First-principles data

## AgCoCl3, sheet
DFT-r2SCAN results
cell length a: 3.760 Å
b lattice parameter: 6.350 Å
out-of-plane distance between the outermost atoms: 7.970 Å

## B20 TcSi, Pb$_{\mathrm{Si}}$ center, 1 in every 16 substituted
DFT-r2SCAN results
cell length a: 4.790 Å
⟨d$_{NN}$⟩ (dopant site, 13-fold coordination): 2.841 Å
lattice volume change on a per-atom basis: 2.861 %